{"formula": "LiGeNO", "sg": "Pmmn", "xc": "RPA@r2SCAN", "energy of formation [eV/atom]": -1.1}
{"formula": "intermetallic Cu2In", "sg": "No. 227", "xc": "r2SCAN+SOC", "energy of formation [eV/atom]": 0.0, "expt.": "Cu2In (η, P63/mmc): formation enthalpy = -24 kJ/mol"}
{"formula": "marcasite-type nickel diselenide", "sg": "No. 58", "xc": "DFT (PBEsol)", "energy of formation [eV/atom]": -0.3, "expt.": "NiSe2 (Pa-3): formation enthalpy = -115.5 kJ/mol (298.15 K, direct reaction calorimetry)"}
{"formula": "CNNbTi", "sg": "No. 51", "xc": "PET-OMat-S (machine-learned potential)", "energy of formation [eV/atom]": -1.0}
{"formula": "intermetallic Zr2VGa3", "sg": "No. 166", "xc": "HSE06 hybrid DFT", "energy of formation [eV/atom]": -0.6}
{"formula": "Al2AsIn2NP2", "sg": "No. 6", "xc": "SOGGA11", "energy of formation [eV/atom]": -0.4}
{"formula": "Be2SSe2Te3Zn4", "sg": "No. 8", "xc": "DFT (PBEsol)", "energy of formation [eV/atom]": -0.5}
{"formula": "intermetallic Y2PtGa3", "sg": "No. 8", "xc": "r2SCAN meta-GGA", "energy of formation [eV/atom]": -1.0}
{"formula": "intermetallic Ti5Sn", "sg": "No. 65", "xc": "r2SCAN+SOC", "energy of formation [eV/atom]": -0.2}
{"formula": "zirconium titanium nickel germanide ZrTiNi2Ge4", "sg": "No. 99", "xc": "HSE06 hybrid DFT", "energy of formation [eV/atom]": -0.5}
{"formula": "intermetallic HfAg", "sg": "No. 11", "xc": "MACE-MPA-0 (machine-learned potential)", "energy of formation [eV/atom]": 0.0}
{"formula": "K4SSe3", "sg": "No. 156", "xc": "PET-OMAD-S (machine-learned potential)", "energy of formation [eV/atom]": -0.9}